First-principles data

strontium dioxide (SrO2) (#63) by DD-r2SCANH => calculated energy gap 6.36 eV
BaSrICl3 (#160) by PET-OMat-S (machine-learned potential) => average volume per atom 36.6 Å³ per atom
La5Te (#123) by DFT (r2SCAN) => average volume per atom 35.8 Å³ per atom
CuSnSbTe (#160) by DFT (r2SCAN) => lowest zone-centre optic mode frequency (negative when imaginary) 35.77 cm⁻¹